Simulation summary

compound, case, functional, remark, ⁶⁷Zn NMR quadrupolar coupling parameter C_Q [MHz]
amorphous InGaZnO₄ (a-InGaZnO₄), "Zn atom (bonded to 5 O; 3.49 Å from the defect) at an O vacancy (charge 0; the missing O was bonded to 1 In, 2 Ga and 1 Zn; nearest metals In at 1.6 Å, Zn at 2.0 Å, Ga at 2.3 Å, Ga at 2.5 Å and Ga at 2.8 Å)", LAK on r2SCAN geometries, such values missed their lab check; a learned potential made the glass, -17.8
amorphous In-Ga-Zn-O (In:Ga:Zn = 1:1:4), "Zn atom (bonded to 4 O; 3.25 Å from the defect) at interstitial H (charge +1; as a hydroxyl; nearest metals Zn at 2.5 Å, Zn at 2.5 Å, Zn at 2.6 Å, Zn at 2.7 Å and Ga at 3.2 Å)", HSE06 on r2SCAN geometries, such values missed their lab check; a learned potential made the glass, 18.1